{"compound": "MnCrV₄", "space_group": "P4/mmm", "method": "PBEsol", "volume per atom [Å³/atom]": 12.2}
{"compound": "Co₃Ru₂", "space_group": "Immm", "method": "r2SCAN", "volume per atom [Å³/atom]": 12.2}